When Re on Ti's site in tetragonal SrTiO3 (I4/mcm) (charge 0, spin 3/2, about C4h symmetry, nucleus: Ti with 6 O at 1.93 to 1.96 Å, 3.92 Å from the atom with the most spin, mean of 6 alike) is calculated with DD-PBE0 on HSE06 geometries (remark: some of the distortion may be the host's own), the local spin population from Voronoi analysis is 0.052 electrons. We ran harmonic transition-state theory on optB88-vdW//rev-vdW-DF2 on the elementary step CoH(PF3)4* → CoH(PF3)3* + PF3* over the Co/Si termination of CoSi(100) after deposition of 20.5 Co atoms per nm² (1.56 nm² cell) (remark: the same calculation in rev-vdW-DF2 missed its lab check on clean surfaces' barriers; it may split as it lands; the path may rise further; only an estimate, as no saddle converged; may be too fast, as any rise to the separated fragments isn't counted; further bonds break past the saddle) and found that its decadic logarithm of the forward rate coefficient in s⁻¹ at 200 °C is 9.2, its decadic logarithm of the forward rate coefficient in s⁻¹ at 300 °C is 9.9 and its decadic logarithm of the forward rate coefficient in s⁻¹ at 400 °C is 10.3.